Computed values

cubic AlSb, (110) face, 17.4 Å film
functional: RPBE+D3
remark: doubtful: it includes the strain energy of another functional's geometry
surface formation energy: 0.7 J m-2